{"compound": "Ru(0001), with a full layer of H in fcc hollows", "system": "N atom (in C8H25N4Ti, which has no bond to the surface; bonded to 2 C and Ti; one of 3 alike) of reacted Ti(NMe2)4 (turned into C8H25N4Ti (with H from the slab, with no bond to the surface)), coverage 0.99 per nm²", "method": "r2SCAN ΔSCF on r2SCAN+rVV10 geometries", "remark": "not checked against measurements; other products may be lower; the hole is probably overscreened in this small cell; a charge-transfer final state, so the main line may lie higher", "N 1s core-level shift (CLS) from N bonded to 2 C and one Ti in an isolated TDMAT molecule, referred to the vacuum level by adding the adsorbate-free slab's work function [eV]": 1.25, "final-state (screening) part of the N 1s shift (relative to N bonded to 2 C and Ti in gaseous Ti(NMe2)4, after adding the adsorbate-free surface's work function) [eV]": -1.71}